Computed values

Formula & Space group & System & Method & Result \\
\hline
LaSc₂In₃ & P4/mmm, #123 & - & PBEsol & density of states within about 0.4 eV of the Fermi level 0.755 states/eV per atom \\
Rh6Al6SiGe2 & R-3 & - & r2SCAN+D3(BJ)-ATM & density of states within about 0.4 eV of the Fermi level 0.381 states/eV per atom \\
WNi₇ & P6̄m2, #187 & Co at the Ni position (site 3 of 3), 1 in every 21 substituted & r2SCAN+rVV10 & density of states within about 0.4 eV of the Fermi level 1.268 states/eV per atom \\
Fe2Sc4Si3Ge & Cm & - & r2SCAN & density of states within about 0.4 eV of the Fermi level 0.608 states/eV per atom; energy of mixing from FeSc2Si2 and FeSc2Ge2 in the Immm structure 18.48 meV/atom \\
NbZn₂Ga & P4/mmm, #123 & Ge at the Ga position, 1 in every 8 substituted & PBEsol & density of states within about 0.4 eV of the Fermi level 0.239 states/eV per atom \\
Y₂RhPd & P4/mmm, #123 & neutral Pd-site vacancy, 32 atoms per supercell & HSE03 & density of states within about 0.4 eV of the Fermi level 0.512 states/eV per atom \\
ordered Hf₀.₇₅Zr₀.₂₅Se₀.₇₅Te₁.₂₅ & P3m1, #156 & - & r2SCAN+D3(BJ) & density of states within about 0.4 eV of the Fermi level 0.158 states/eV per atom \\
HfNiAuAl & P-3m1 & neutral Au vacancy, 32-atom cell & MS-PBEl & density of states within about 0.4 eV of the Fermi level 0.474 states/eV per atom \\